{"compound": "NiAl", "space_group": "Pm-3m", "system": "randomly placed Ru atoms on Ni sites, 11.8 per 100 lattice sites, or 24% of the Ni sites", "method": "LDA on PBEsol geometries", "g(EF), electronic density of states per atom at the Fermi level [states/(eV atom)]": 0.44}
{"compound": "Ge(111) surface with each topmost Ge atom bonded to one H atom", "system": "etch step (*Ge)2GeF2 + HCl(g) → (*Ge)GeClF2 + *GeH (HCl breaking the Ge-Ge back bond; once the site has reacted with 1 HF), simulation box with 1.25 nm² in-plane area", "method": "transition-state theory on RPBE//r²SCAN+rVV10", "remark": "r2SCAN+rVV10 missed its lab check on barriers", "log10 of the forward rate per vacant site (s⁻¹) from the gas at a reactant partial pressure of 1 Torr and 25 °C": -26.9, "log10 of the forward rate per vacant site (s⁻¹) from the gas at a reactant partial pressure of 1 Torr and 250 °C": -14.2, "log10 of the forward rate per vacant site (s⁻¹) from the gas at a reactant partial pressure of 1 Torr and 600 °C": -7.2}
{"compound": "4H-SiC", "space_group": "P63mc", "system": "As on Si's site next to Sc on Si's site, in its lowest form at each charge", "method": "HSE06", "remark": "not checked against measurements", "P_min (q = +1, EF at VBM), lowest principal value of the elastic dipole tensor Pij (P > 0 for expansion) [eV]": 9.0, "second-largest principal value of the elastic dipole tensor Pij at q = +1 with the Fermi level at the valence band edge (positive sign for expansion) [eV]": 19.1, "largest principal elastic dipole component, q = +1, Fermi level referenced to and set at the VBM (positive sign for lattice dilation) [eV]": 19.7}
{"compound": "reaction C2H5* → C2H4* + H* on Al-terminated Al3Ta(110) precovered with 4.3 C2H5 per nm²", "system": "slab area 1.4 × 10⁻¹⁴ cm² per cell", "method": "harmonic transition-state theory on optB88-vdW//rev-vdW-DF2", "remark": "the same calculation in rev-vdW-DF2 missed its lab check on clean surfaces' barriers", "log10 k_fwd (s⁻¹) at 200 °C": 1.1, "log10 k_fwd (s⁻¹) at 300 °C": 3.1, "log10 k_fwd (s⁻¹) at 400 °C": 4.5, "base-10 logarithm of the per-site reverse rate constant in s⁻¹ at 300 °C and unit coverages": 2.8}
{"compound": "ZrS2 monolayer on a polar CuInP2Se6 monolayer", "system": "√3×√3/1×1 supercell, twist angle 30°, polar layer strained to match, its polarization pointing away from ZrS2, which is on its Cu-free side", "method": "rev-vdW-DF2", "remark": "not checked against measurements", "electrostatic potential step ΔV (upper minus lower vacuum) [V]": -0.469}
{"compound": "CH3CH2I(ads) → CH3CHI(ads) + H(ads) on the Co(0001) surface", "method": "harmonic transition-state theory on optB88-vdW//rev-vdW-DF2", "remark": "the same calculation in rev-vdW-DF2 missed its lab check on barriers; the path may rise further; only an estimate, as no saddle converged; a reactant or product has no intact minimum; further bonds break past the saddle", "log10 k_fwd (s⁻¹) at 200 °C": 11.9, "log10 k_fwd (s⁻¹) at 300 °C": 11.9, "log10 k_fwd (s⁻¹) at 400 °C": 11.9, "reactive sticking coefficient at 300 °C (log10)": 0.0}
{"compound": "the reaction HCOOH* → HCOO* + H* on Ru(10-15) precovered with 5.9 C2H5 per nm²", "system": "1.35 nm² cell", "method": "r²SCAN+rVV10//rev-vdW-DF2", "remark": "not checked against measurements; the layer rearranges into a higher form than its reference, and a lower one may exist; the layer rearranges into a lower form than its reference; the layer has a lower arrangement that the search missed; the search may have missed a lower arrangement of the layer", "reaction energy relative to isolated adsorbed species, without coadsorbate interactions [eV]": -1.38}
{"compound": "Mn substituting for Ni at the (101) twin boundary in MnP-type NiSi", "system": "0.99 solute atoms per nm²", "method": "LDA", "remark": "a lower structure may exist; the solute's site lies off the boundary plane", "μ(Mn solute) [μ_B]": 2.68}